Task: estimate the r²SCAN+rVV10 result for the antipolar o-phase of ZrO2 with space group P 2_1/b 2_1/c 2_1/a (Pbca) (in-plane lattice fixed to the polar phase's (111) plane at 0% biaxial strain, most stable orientation of this phase).
Answer: average effective coordination number of Zr 6.8, mean bond length around Zr 2.152 Å, average effective coordination number of O 3.5 and mean bond length around O 2.149 Å